First-principles data

DFT-r2SCAN predicts that an O atom (bonded to 3 In and 1 Ga; 3.19 Å from the defect) at an O vacancy (charge +2; the missing O was bonded to 3 In and 1 Zn; nearest metals In at 2.1 Å, Zn at 2.1 Å, In at 2.3 Å, In at 2.7 Å and In at 3.3 Å) in amorphous In-Ga-Zn oxide (In:Ga:Zn = 2:1:2) (remark: such values missed their lab check; a learned potential made the glass) has a quadrupole coupling C_Q of ¹⁷O of -4.29 MHz and a field-gradient asymmetry η of 0.23. DFT-r2SCAN predicts that a titanium–hydrogen defect pair (Ti_Si–H_i) in 4H-SiC [P6_3mc] (4H polytype, charge +1, Cs symmetry, local vibrational mode: the highest of 2, mainly a stretch of C-H) (remark: rough, as the stretch pulls hard on its neighbours) has an isotope shift of the harmonic wavenumber (D in place of the defect's H) of -885.4 cm-1, a harmonic H/D wavenumber ratio (D in place of the defect's H) of 1.373 and an isotope shift of the harmonic wavenumber (¹³C in place of ¹²C at a C 1.08 Å from the defect's H) of -7.2 cm-1. optB88-vdW//rev-vdW-DF2 predicts that the Ta(CH3O)3(NH2) adsorbate on an ε-TaN(10-11) slab with N termination (remark: the same calculation in rev-vdW-DF2 missed its lab check) has a formation energy (against Ta(s), CH4(g), H2O(g), NH3(g) and H2(g)) of -4.07 eV. DFT-r2SCAN predicts that an aluminum–oxygen defect pair (Al_Si–O_i) in diamond cubic Si [Fd-3m] (charge -1, C1 but nearly Cs symmetry) has a bond length O-Si (at the defect, 64-site cell, one k-point) of 1.597 Å, a bond length Al-O (at the defect, 64-site cell, one k-point) of 1.700 Å and a net spin moment of 0 μB. rev-vdW-DF2//r2SCAN+rVV10 predicts that the reaction Hf* + TaCl5(g) → [1 Ta in Hf's place, with 1 Cl adsorbed]* + HfCl4(g) at a top Hf atom (originally bonded to 5 O) on bare amorphous HfO2 surface (1.19 nm² cell) (remark: not checked against measurements; one patch of a glass that a learned potential made) has a reaction energy of the conversion of -1.06 eV. DFT-r2SCAN gives an O atom (bonded to 3 In and 1 Zn; 3.90 Å from the defect) at an O vacancy holding two H (charge 0; as two H on metals; the missing O was bonded to 1 Ga and 2 Zn; nearest metals Zn at 1.5 Å, Zn at 2.7 Å, Zn at 2.8 Å, Zn at 3.5 Å and Ga at 3.5 Å) in amorphous InGaZnO4 (remark: such values missed their lab check; a learned potential made the glass; the structure isn't a minimum in HSE06; includes a lasting rearrangement of the glass) a quadrupole coupling C_Q of ¹⁷O of 2.09 MHz and a field-gradient asymmetry η of 0.23. DFT-HSE06 predicts that a vacancy–hydrogen defect pair (V_B–H_i) in hexagonal BN (at the measured lattice, charge 0, spin 1, about C2v symmetry, nucleus: N with 3 B at 1.44 to 1.45 Å, 2.36 Å from the atom with the most spin, mean of 2 alike, the lower in isotropic coupling's size of 2 such) has a net p spin on the atom (in its PAW sphere) of 0.036 electrons. HSE06-D3(BJ)//r2SCAN+rVV10 predicts that the reaction In(hfac)* + 2 F* → In vacancy + InF2(hfac)(g) at a top In atom (originally bonded to 3 O and 3 F) on fluorinated bixbyite In2O3(111), F areal density 3.4 × 10¹⁴ cm⁻² (1.78 nm² cell) (remark: not checked against measurements; a state may be metastable) has a desorption energy of the etch product of 5.44 eV.